According to r2SCAN, hexagonal VRuRh (P6_3/mmc, #194) has an average QTAIM charge of V of 1.23 e, an average QTAIM charge of Ru of -0.41 e and an average QTAIM charge of Rh of -0.82 e.
According to r2SCAN, orthorhombic Ba4Cu3Zn (Pmm2, #25) has an elastic stiffness C44 of 8.8 GPa, an elastic stiffness C55 of 7.9 GPa and an elastic stiffness C66 of 11.5 GPa.
According to r²SCAN+U, monoclinic CuCoF5 (C2/c, #15) has a volume of 12.4 Å³/atom.
According to r2SCAN, tetragonal ScZrInAl (P4mm, #99) has a plasma frequency ω_p of 3.75 eV, a square root of the mean-square Fermi velocity of 3.94 ×10⁵ m/s, a figure of merit ρ_0λ of 15.4 ×10⁻¹⁶ Ω m², a smallest principal plasma frequency of 2.51 eV, a max. plasma freq. of 4.23 eV and a resistivity × MFP along the best axis of 12.4 ×10⁻¹⁶ Ω m².
According to r2SCAN, monoclinic CsRbCuF6 (C2, #5) has a net magnetic moment μ of 0.11 μB per atom.
At the r2SCAN level, monoclinic EuZnB5O10 (P2_1/c, #14) shows a m_e* of 27.00 m_0.
According to r²SCAN+rVV10, monoclinic C4H10Cl2N10Zn (C2/c, #15) has a number of electrons in occupied 3d states per Zn atom of 10, a VBM-referenced center of mass of the occupied Zn 3d partial DOS of -5.41 eV, a number of electrons in occupied 2p states per C atom of 2.2, a VBM-referenced center of mass of the occupied C 2p partial DOS of -6.25 eV, a number of electrons in occupied 2p states per N atom of 3.7 and a VBM-referenced center of mass of the occupied N 2p partial DOS of -5.19 eV.
At the r2SCAN level, triclinic Y7Ta3O18 (P-1, #2) shows a volume of 12.8 Å³/atom.
According to r2SCAN, monoclinic CdRhF5 (C2/c, #15) has a m_e* of 1.70 m_0.
According to r²SCAN+rVV10 shifted to the HSE06 gap, orthorhombic GaSF (Pnnm, #58) has a refractive index n (λ → ∞) of 2.04, an ε_∞ of 4.18, an index of refraction at 589 nm of 2.10, a static electronic birefringence of 0.210, an optical birefringence at 589 nm of 0.237 and an Abbe coefficient of 26.
According to r2SCAN, tetragonal TiCo3Ga2 (P4/mmm, #123) has an unscreened intraband plasma energy of 3.72 eV, a minimum principal-axis bare plasma energy ħω_p,min of 1.20 eV, a lowest plasmon frequency of 16.73 eV, a solar energy absorption of an opaque layer of 49 %, a visible light transmittance of a 10 nm film of 21 % and a width of the photon-energy range with hyperbolic dispersion of 0.23 eV.
At the r²SCAN+rVV10 level, monoclinic C16H13NO3S2 (P2_1, #4) shows an electron effective mass along b of 3.8 m_0 and an electron mass 3° off the a-axis of 26 m_0.
According to r2SCAN, tetragonal SrCu2GeP (I4mm, #107) has a Sr 4d partial density of states at the Fermi level per eV per Sr atom of 0.19, a Cu 3d partial density of states at the Fermi level per eV per Cu atom of 0.11, a Ge 4s partial density of states at the Fermi level per eV per Ge atom of 0.019, a Ge 4p partial density of states at the Fermi level per eV per Ge atom of 0.45 and a P 3p partial density of states at the Fermi level per eV per P atom of 0.18.
At the r2SCAN level, rhombohedral Th3Pt4 (R-3, #148) shows an ε_2 at 0.5 eV excluding the intraband (Drude) term of 96, an ε_2 at 0.75 eV excluding the intraband (Drude) term of 63, an ε_2 at 1 eV excluding the intraband (Drude) term of 41, an ε_2 at 1.25 eV excluding the intraband (Drude) term of 31, an ε_2 at 1.5 eV excluding the intraband (Drude) term of 23 and an ε_2 at 2 eV excluding the intraband (Drude) term of 16.
According to r2SCAN, rhombohedral RaAl2As2O7 (R32, #155) has an energy above the convex hull of 0.0 meV atom⁻¹, a cohesive energy per atom of 5.39 eV/atom, a volumetric mass density of 4.44 g/cm³ and a formation enthalpy with spin-orbit coupling of -2.529 eV/atom.
At the r2SCAN level, CuZn11Ga17 (Cm) shows a number of electrons in occupied 3d states per Cu atom of 9.7, a DOS-weighted average of E − E_F over occupied Cu 3d states of -3.75 eV, a number of electrons in occupied 3d states per Zn atom of 9.9, a DOS-weighted average of E − E_F over occupied Zn 3d states of -7.96 eV, a number of electrons in occupied 4s states per Ga atom of 1.4 and a DOS-weighted average of E − E_F over occupied Ga 4s states of -5.83 eV.